Computed values

## benzaldehyde adsorbed on bare Mo(110), coverage 0.89 per nm², intact
rev-vdW-DF2 results
closest bonding distance of adsorbate O to surface Mo: 1.99 Å

## (3-aminopropyl)triethoxysilane adsorbed on bare β-Mo2N(001), non-dissociative adsorption, θ = 0.69 nm⁻²
r2SCAN+rVV10 results
remark: the surface is metastable, as it has a lower form
closest bonding distance of adsorbate O to surface Mo: 2.35 Å
closest bonding distance of adsorbate N to surface Mo: 2.27 Å
largest adsorption-induced change in C-O bond length: 0.050 Å
largest adsorption-induced change in Si-O bond length: 0.038 Å
largest C-C bond length change, adsorbed minus free molecule: 0.016 Å

## H2O adsorbed on Si-terminated Mo5Si3(110)
rev-vdW-DF2 results
shortest interfacial O–Mo bond, adsorbate O to surface Mo: 2.35 Å
oxygen–hydrogen bond length in the adsorbate: 0.98 Å